DFT results

formula & space group & case & functional & net magnetic moment μ [Bohr magnetons per atom] \\
\hline
trigonal TaMo$_{2}$VSe$_{8}$ & P3m1, #156 & fixed VMo$_{2}$TaS$_{8}$ cell & r2SCAN-L & 0.1 \\